the gas-phase reaction SiH3Cl + NH3 → SiH3(NH2) + HCl / ωB97M(2)//PBE0-D3(BJ) / ΔH(298 K) of reaction: 42.9 kJ/mol
gas-phase reaction Rh(CH2CHCH2)3 + CH3OH → Rh(CH2CHCH2)2(CH3O) + CH3CHCH2 / r²SCAN-D4//ωB97X-D3(BJ) (remark: the same calculation in ωB97M-V missed its lab check on transition metals' reaction enthalpies) / molar reaction enthalpy ΔrH at T = 298 K: 53.6 kJ/mol